First-principles data

At the r2SCAN level, Sr2Zn4InGe3 [P-4m2] shows an optical dielectric constant (real part, 633 nm) of 6.2 and an imaginary part of the dielectric function at 633 nm of 20.
According to r2SCAN, Al3PtY3 [No. 12] has an optical dielectric constant (real part, 633 nm) of -1.4 and an imaginary part of the dielectric function at 633 nm of 14.
At the r2SCAN level, Bi3Pd12Sc [No. 123] shows an optical dielectric constant (real part, 633 nm) of -1.0 and an imaginary part of the dielectric function at 633 nm of 35.
According to r2SCAN, AlTaZrC [No. 164] has an optical dielectric constant (real part, 633 nm) of 4.0 and an imaginary part of the dielectric function at 633 nm of 15.